{"formula": "Br₂IK", "sg": "R3̄m, #166", "case": "chlorine replacing bromine, on 1 of 14 sublattice sites", "xc": "r²SCAN", "substitution energy E_sub [eV]": -0.24}
{"formula": "MoTaV", "sg": "P4/nmm, #129", "xc": "MACE-MPA-0 (machine-learned potential)", "B0 [GPa]": 236}
{"formula": "AgHfZr", "sg": "I4mm, #107", "case": "(110) surface, 11.3 Å thick film", "xc": "r²SCAN", "vacuum work function [eV]": 3.75}
{"formula": "Sr3BiO6", "sg": "R-3", "case": "Sb substituting for Bi (site 2 of 2), 1 in 4", "xc": "GGA-PBEsol", "substitution energy E_sub [eV]": -2.29}
{"formula": "Mg₆SSe₅", "sg": "C2/m, #12", "case": "(010) surface, 11.5 Å thick film", "xc": "HSEsol", "calculated band-gap energy [eV]": 2.10}
{"formula": "Na₂O₆TeTi", "sg": "R3̄, #148", "xc": "r2SCAN+D3(BJ)-ATM", "me* [mₑ]": 0.61}
{"formula": "B7N5P2", "sg": "R3m", "case": "Si substituting for B (site 5 of 7), 14.3% Si", "xc": "GFN1-xTB (tight binding)", "density of states N(E) averaged over approximately EF ± 0.4 eV [states/eV per atom]": 0.088}
{"formula": "Hg₂MgTe₃", "sg": "P3m1, #156", "case": "selenium replacing tellurium (site 3 of 6), on 1 of 18 sublattice sites", "xc": "SG4", "substitution energy E_sub [eV]": -0.27}
{"formula": "wurtzite ZnTe", "sg": "P63mc", "xc": "HSE", "lattice parameter along the a axis [angstrom]": 4.334, "lattice constant c [angstrom]": 7.128, "theoretical density [g/cm^3]": 5.527, "average distance from each atom to its closest neighbor [angstrom]": 2.659, "average distance between Te and its 4 nearest neighbours [angstrom]": 2.661, "lab value": "a = 4.31, c = 7.09 Å (hexagonal high-temperature form, high-temperature form, above 430 C); ZnTe (zincblende, F-43m): density 5.6 g/cm³ (300 K)"}
{"formula": "Ni₂RuW", "sg": "P4/mmm, #123", "case": "neutral vacant tungsten site, 32 atoms per supercell, pure elements as reference", "xc": "r²SCAN", "E_form [eV]": 1.38}
{"formula": "SrAgIn", "sg": "P-62m", "xc": "PET-OMAD-S (machine-learned potential)", "remark": "without LO-TO splitting", "highest optical phonon frequency at Γ [cm-1]": 136}
{"formula": "rock-salt gallium nitride", "case": "cadmium replacing gallium, on 1 of 27 sublattice sites", "xc": "GGA-PBEsol", "lattice parameter along the a axis [angstrom]": 4.240, "⟨dNN⟩ (dopant site, 6-fold coordination) [angstrom]": 2.249, "relative change in volume per atom [%]": 1.506}
{"formula": "BaSnNb2O8", "sg": "P-1", "case": "neutral O vacancy (site 2 of 3), 36-atom cell", "xc": "HSE", "mean radial shift ⟨Δr⟩ of the defect's first neighbours (negative if inward) [angstrom]": 0.249, "maximum displacement of a host atom from its unrelaxed position [angstrom]": 0.274}
{"formula": "Ru₅SiTi₄", "sg": "P4/mmm, #123", "case": "neutral antisite titanium on the ruthenium sublattice (site 1 of 3), calculated in a cell of 40 atoms", "xc": "BEEF-vdW", "density of states N(E) averaged over approximately EF ± 0.4 eV [states/eV per atom]": 0.411}
{"formula": "CGe₃Si₆", "sg": "Imm2, #44", "case": "neutral vacant germanium site (site 3 of 3), calculated in a cell of 50 atoms", "xc": "r²SCAN", "remark": "doubtful: the average over energy may be far from the value at the Fermi level itself, and can even change the other way", "density of states N(E) averaged over approximately EF ± 0.4 eV [states/eV per atom]": 0.048}
{"formula": "Ag2Cr2O7", "sg": "P-1", "xc": "DD-r2SCANH+SOC", "remark": "doubtful: a label or description may not fit the structure that was computed", "calculated widest DOS gap near the Fermi level EF [eV]": 2.651, "calculated E_LUMO − E_HOMO [eV]": 2.651}